DFT (PBEsol) run on LaIn₂ (space group P6₃/mmc) finished: resistivity times mean free path, ρλ (along c) = 12.21 10⁻¹⁶ Ω m²